First-principles data

Within r2SCAN+rVV10, P-3m1 HfS₂(0001) covered by Fm-3m Ag(111) (remark: this method failed a lab check: work of separation) is found to have a work of separation (WoS) of 0.684 J/m2.
Ru₇Np₄Sb₆ (No. 229) was studied in r²SCAN, where its crystallographic density Dx equals 11.73 g/cm^3, its decomposition energy (negative if stable) equals -15 meV per atom, its E_coh per atom equals 5.05 eV atom⁻¹ and its Fermi-level density of states equals 0.90 per eV per atom.
Within r2SCAN+rVV10, Fm-3m AgBr(110) on P42/mnm SnO2(110), fit 3 is found to have a work of separation (WoS) of 0.851 J/m2, a shortest interfacial contact distance of 2.15 Å and an interface dipole of -0.0273 eV.
the InGaSb (In fraction 0.5)/InGaSb (In fraction 0.4375) heterojunction on a (001) GaSb substrate was studied in HSE06 + SOC, where its conduction band offset ΔEc (positive if lower in the first layer) equals -0.0175 eV, its valence band offset ΔEv (positive if lower in the second layer) equals 0.0159 eV, its calculated band gap Eg of the first layer equals 0.328 eV and its calculated band gap Eg of the second layer equals 0.326 eV.
R-3m Bi₂Se₃(0001) covered by P2₁/c XeF₃(10-1) was studied in r2SCAN+rVV10, where its work of separation (WoS) equals 0.168 J/m2, its shortest interfacial contact distance equals 2.92 Å and its interface dipole equals 0.0332 eV.
I4/mmm K₂HgO₂(001) covered by I4/mcm CuAl₂(101) was studied in r2SCAN+rVV10 (remark: this method failed a lab check: work of separation), where its work of separation (WoS) equals 0.308 J/m2.
MnYSi (No. 129) was studied in r²SCAN, where its atomic volume equals 19.3 Å3/atom.
Within r2SCAN+rVV10, P-43m Cu₃TaS₄(110) covered by Im-3m Nb(110) is found to have a shortest interfacial contact distance of 2.36 Å and an interface dipole of 1.00 eV.
Within r2SCAN+rVV10 with HSE06 band edges, the P6₃/mcm Ti₅Si₃(10-10)/F-43m TiPtSn(110) interface (remark: this method failed a lab check: a barrier's change between two metals on one substrate) is found to have a barrier height ΦBn of 0.833 eV and a barrier height ΦBp of 0.372 eV.
Within r2SCAN+rVV10, R3m Sb₂TeSe₂(0001) covered by Cmcm TaB(111) (remark: this method failed a lab check: work of separation) is found to have a work of separation (WoS) of 1.53 J/m2.
Fm-3m Cu(111) covered by Fm-3m ThP(100), coincidence cell 3 was studied in r2SCAN+rVV10, where its work of separation (WoS) equals 2.04 J/m2, its shortest interfacial contact distance equals 2.35 Å and its work function difference (film minus the substrate) equals -2.05 eV.
Within r²SCAN, the (10-11) surface of ZrRhGa (P-62m) is found to have a surface energy σ of 1.79 J/m2.
Within r2SCAN+rVV10, Fm-3m Cu(111) covered by P2₁/c Pt₅Se₄(001) is found to have a work of separation (WoS) of 1.95 J/m2, a shortest interfacial contact distance of 2.37 Å and a work function difference (film minus the substrate) of 0.350 eV.
I-4 ZnGa₂S₄(100) covered by F-43m ZnS(100) was studied in r2SCAN+rVV10, where its work of separation (WoS) equals 1.97 J/m2, its shortest interfacial contact distance equals 2.22 Å and its interface dipole equals 0.590 eV.
P4/mmm SrNb₄O₆(001) covered by I4/mmm Pt₂Si(100) was studied in r2SCAN+rVV10, where its work of separation (WoS) equals 1.59 J/m2, its shortest interfacial contact distance equals 3.14 Å and its work function difference (film minus the substrate) equals 4.35 eV.
R-3m KNdS2(10-14) on Fm-3m SrO(100) was studied in r2SCAN+rVV10, where its work of separation (WoS) equals 0.567 J/m2, its shortest interfacial contact distance equals 2.33 Å and its interface dipole equals 1.38 eV.
Within r2SCAN+rVV10, R-3m CdCN₂(01-12) covered by Fm-3m SrO(100) is found to have a work of separation (WoS) of 0.582 J/m2, a shortest interfacial contact distance of 2.29 Å and an interface dipole of -0.959 eV.
P-3m1 SrMg₂As₂(10-11) covered by F-43m SiC(100), coincidence cell 2 was studied in r2SCAN+rVV10, where its shortest interfacial contact distance equals 2.01 Å.
Within r2SCAN+rVV10, P6₃/m Ba₄Ta₂O₉(0001) covered by P-3m1 Ti₂O(01-11) is found to have a shortest interfacial contact distance of 2.06 Å.
Within r2SCAN+rVV10 with HSE06 band edges, the I-4 ZnAl₂Te₄(100)/P6₃mc ZnS(10-10) [4H polytype] heterojunction is found to have a valence band offset ΔEv (positive if lower in the substrate) of 0.199 eV and a conduction band offset ΔEc (positive if lower in the substrate) of -1.05 eV.
Within r2SCAN+rVV10, Pnma SrY₂O₄(001) covered by Fm-3m Ni(110) (remark: this method failed a lab check: work of separation) is found to have a work of separation (WoS) of 1.61 J/m2.
an Al₂Sr₂O₅/GaN gate stack was studied in r²SCAN (remark: a learned potential made the glass), where its volumetric mass density of the gate dielectric equals 3.65 g/cm^3 and its high-frequency dielectric constant of the insulator equals 2.80.
Within r²SCAN, Ti₆Ge₂C (No. 164) is found to have a G-modulus of 65 GPa and a modulus of elasticity of 168 GPa.
the Fd-3m Ca₂Ta₂O₇(110)/R3m GeTe(11-20) heterojunction was studied in r2SCAN+rVV10 with HSE06 band edges, where its valence band offset ΔEv (positive if lower in the substrate) equals -2.11 eV and its conduction band offset ΔEc (positive if lower in the substrate) equals 0.898 eV.